Q: What does DFT (LDA) give for Pd4Te3SeBr8 (Cm) (remark: doubtful: it includes the strain energy of another functional's geometry)?
A: The formation energy is -0.6 eV per atom.

Task: estimate the PET-MAD-S 1.6 (machine-learned potential) result for Ge2SnS3 (P-3m1).
Answer: formation energy -0.2 eV per atom